First-principles data

r²SCAN+U shifted to the HSE06 gap gives sodium nickel fluoride (NaNiF4) (P21/c, No. 14) a refractive index at long wavelengths of 1.65, an electronic permittivity of 2.73, a refractive index at 589 nm of 1.72, a birefringence at long wavelengths of 0.079, a birefringence at 589 nm of 0.095 and a Abbe number of 10.

r²SCAN shifted to the HSE06 gap gives zinc beryllium oxide (Zn2BeO3) (Imm2, No. 44) a refractive index at long wavelengths of 1.86, an electronic permittivity of 3.45, a refractive index at 589 nm of 1.89, a birefringence at long wavelengths of 0.026, a birefringence at 589 nm of 0.026 and a Abbe number of 31.

r²SCAN shifted to the HSE06 gap gives TlPO3 (P21/c, No. 14) a refractive index at long wavelengths of 1.81, an electronic permittivity of 3.28, a refractive index at 589 nm of 1.85, a birefringence at long wavelengths of 0.052, a birefringence at 589 nm of 0.057 and a Abbe number of 35.

r²SCAN+U+rVV10 shifted to the HSE06 gap gives VCl3 (P-1) a refractive index at long wavelengths of 1.96, an electronic permittivity of 3.84, a refractive index at 589 nm of 2.03, a birefringence at long wavelengths of 0.157, a birefringence at 589 nm of 0.212 and a Abbe number of 14.

r²SCAN+rVV10 shifted to the HSE06 gap predicts that rubidium silver chloride (Rb3Ag2Cl5) (Immm, No. 71) has a refractive index at long wavelengths of 1.74, an electronic permittivity of 3.04, a refractive index at 589 nm of 1.77, a birefringence at long wavelengths of 0.046, a birefringence at 589 nm of 0.053 and a Abbe number of 38.

r²SCAN+rVV10 shifted to the HSE06 gap gives barium lead telluride (BaPb3Te4) (Cmmm, No. 65) a refractive index at long wavelengths of 3.75, an electronic permittivity of 14.0, a refractive index at 589 nm of 5.92, a birefringence at long wavelengths of 0.056, a birefringence at 589 nm of 0.195 and an onset of direct absorption at 1 per μm of 1.66 eV.

r²SCAN+rVV10 shifted to the HSE06 gap predicts that lithium copper tin chloride (LiCuSn2Cl6) (R3, No. 146) has a refractive index at long wavelengths of 2.00, an electronic permittivity of 4.00, a refractive index at 589 nm of 2.07, a birefringence at long wavelengths of 0.072, a birefringence at 589 nm of 0.084 and a Abbe number of 21.

r²SCAN+U shifted to the HSE06 gap predicts that lithium aluminum vanadium oxide (Li3Al2VO6) (C2/m, No. 12) has a refractive index at long wavelengths of 1.78, an electronic permittivity of 3.18, a refractive index at 589 nm of 1.80, a birefringence at long wavelengths of 0.080, a birefringence at 589 nm of 0.086 and a Abbe number of 53.

r²SCAN shifted to the HSE06 gap+SOC predicts that bismuth tantalum oxide (Bi7Ta3O18) (C2/m, No. 12) has a refractive index at long wavelengths of 2.37, an electronic permittivity of 5.63, a refractive index at 589 nm of 2.48, a birefringence at long wavelengths of 0.066, a birefringence at 589 nm of 0.071 and a Abbe number of 17.

r²SCAN+rVV10 shifted to the HSE06 gap gives C10H12N6O4S2 (P-1, No. 2) a refractive index at long wavelengths of 1.77, an electronic permittivity of 3.13, a refractive index at 589 nm of 1.81, a birefringence at long wavelengths of 0.355, a birefringence at 589 nm of 0.400 and a Abbe number of 25.

r²SCAN+rVV10 shifted to the HSE06 gap gives francium cadmium phosphide (FrCdP) (P4/nmm, No. 129) a refractive index at long wavelengths of 2.92, an electronic permittivity of 8.53, a refractive index at 589 nm of 3.32, a birefringence at long wavelengths of 0.253, a birefringence at 589 nm of 0.100 and an onset of direct absorption at 1 per μm of 1.14 eV.

r²SCAN shifted to the HSE06 gap+SOC predicts that C10H10Cl4I2N2O2U (C2/m, No. 12) has a refractive index at long wavelengths of 1.79, an electronic permittivity of 3.21, a refractive index at 589 nm of 1.84, a birefringence at long wavelengths of 0.347, a birefringence at 589 nm of 0.381 and a Abbe number of 22.